At the PBEsol level, CsYCdSe3 [Cmcm] shows a distance from Cd to its farthest first-shell neighbor of 2.660 Å. At the PBEsol level, MgCd2ZnO4 [Pm] (under biaxial strain of +1.6% in the (100) plane) shows a distance from Cd to its farthest first-shell neighbor of 2.280 Å and a relative change in the (100) interplanar spacing of -3.511 %. According to PBEsol, CdTiH3F3 [Pmmm] (uniaxial strain ε = +2.4% along [010]) has a distance from Cd to its farthest first-shell neighbor of 1.956 Å and an average strain perpendicular to the loading direction of -0.116 %. According to PBEsol, CdCuZnTe3 [Imm2] (uniaxial strain ε = +1% along [010]) has a distance from Cd to its farthest first-shell neighbor of 2.793 Å and an average strain perpendicular to the loading direction of -0.375 %. According to PBE, Cd2Zn6SeS5Te2 [Cmm2] (under biaxial strain of -1% in the (001) plane) has a distance from Cd to its farthest first-shell neighbor of 2.639 Å and a relative change in the (001) interplanar spacing of 1.174 %. According to LDA, Cd3Ga2SnO8 [Cm] (under biaxial strain of +1.2% in the (001) plane) has a distance from Cd to its farthest first-shell neighbor of 2.793 Å and a relative change in the (001) interplanar spacing of -1.523 %. At the LDA level, Cd3ZnTe2Se2 [Cmm2] (uniaxial strain ε = -0.75% along [010]) shows a distance from Cd to its farthest first-shell neighbor of 2.755 Å and an average strain perpendicular to the loading direction of 0.266 %. At the PBEsol level, CdZnW2O8 [P2] (under biaxial strain of -0.8% in the (100) plane) shows a distance from Cd to its farthest first-shell neighbor of 2.328 Å and a relative change in the (100) interplanar spacing of 0.851 %. According to PBE, Cd3Zn5S5Se3 [Cm] (uniaxial strain ε = +1.6% along [010]) has a distance from Cd to its farthest first-shell neighbor of 2.647 Å and an average strain perpendicular to the loading direction of -0.475 %. According to PBE+D3(BJ), CdSnO2 [P21/m] (at 9 GPa) has a distance from Cd to its farthest first-shell neighbor of 2.320 Å and a volume change of -11.62 %. At the PBEsol level, CdZn3O4 [Cm] (under biaxial strain of +1% in the (100) plane) shows a distance from Cd to its farthest first-shell neighbor of 2.203 Å and a relative change in the (100) interplanar spacing of -1.119 %. At the PBE level, Ag2CdTl [Pmm2] (-3% uniaxial strain along [100]) shows a distance from Cd to its farthest first-shell neighbor of 3.336 Å and an average strain perpendicular to the loading direction of 0.835 %. According to r²SCAN, BeCd4Se2Te3 [Cm] (uniaxial strain ε = +2% along [001]) has a distance from Cd to its farthest first-shell neighbor of 2.853 Å and an average strain perpendicular to the loading direction of -0.774 %. At the r²SCAN level, Mg3CdZn4O8 [Pm] (under biaxial strain of +2.4% in the (001) plane) shows a distance from Cd to its farthest first-shell neighbor of 2.245 Å and a relative change in the (001) interplanar spacing of -2.671 %. According to PBEsol, CdSbSnBr [Pmmn] (uniaxial strain ε = -1.5% along [010]) has a distance from Cd to its farthest first-shell neighbor of 2.987 Å and an average strain perpendicular to the loading direction of 0.558 %. According to r²SCAN, PbCd5S2Se4 [Cm] (uniaxial strain ε = -1.5% along [010]) has a distance from Cd to its farthest first-shell neighbor of 2.711 Å and an average strain perpendicular to the loading direction of 0.500 %. At the PBEsol level, CaCdAsI [Pmm2] (uniaxial strain ε = +1% along [001]) shows a distance from Cd to its farthest first-shell neighbor of 2.540 Å and an average strain perpendicular to the loading direction of -0.405 %. According to PBEsol, CdAgCu [Imma] (+1% biaxial strain in the (010) plane) has a distance from Cd to its farthest first-shell neighbor of 3.227 Å and a relative change in the (010) interplanar spacing of -1.289 %. At the PBE level, CdMnO2 [C2/m] (uniaxial strain ε = +0.8% along [100]) shows a distance from Cd to its farthest first-shell neighbor of 2.408 Å and an average strain perpendicular to the loading direction of -0.256 %. According to PBE+D3(BJ), Cd2ZnCl6 [C2/m] (under biaxial strain of +0.8% in the (010) plane) has a distance from Cd to its farthest first-shell neighbor of 2.677 Å and a relative change in the (010) interplanar spacing of -0.546 %. At the PBEsol level, CdZnSSe [Pmm2] shows a distance from Cd to its farthest first-shell neighbor of 2.610 Å. At the r²SCAN level, CdHgTe2 [Pmc21] shows a distance from Cd to its farthest first-shell neighbor of 2.846 Å. According to r²SCAN, NbCd [Pmma] (under biaxial strain of -0.5% in the (001) plane) has a distance from Cd to its farthest first-shell neighbor of 3.170 Å and a relative change in the (001) interplanar spacing of 0.403 %. According to PBEsol, CdHgZnSe3 [Imm2] (-1.5% uniaxial strain along [100]) has a distance from Cd to its farthest first-shell neighbor of 2.620 Å and an average strain perpendicular to the loading direction of 0.502 %.